Simulation summary

## vacant O site near the interface of orthorhombic-phase HfO₂(100) on amorphous Al₂O₃, 0.7 Å into the amorphous Al2O3 from interface 1, total charge 0, reaction: the O vacancy + H2 → 2 H on its cations
r²SCAN+rVV10 results
remark: one path at one site in one model; may include a change elsewhere in the stack; not checked against measurements
final-state energy on the reaction path, measured from the unreacted neutral site and isolated H₂: -1.27 eV